Computed values

## PPd8 (space group I4/mmm)
r2SCAN meta-GGA results
remark: elastically unstable
elastic constant (C11): 271 GPa
elastic constant (C12): 116 GPa
elastic constant (C13): 172 GPa
elastic constant (C33): 182 GPa
elastic constant (C44): 43.5 GPa
elastic constant (C66): -31.7 GPa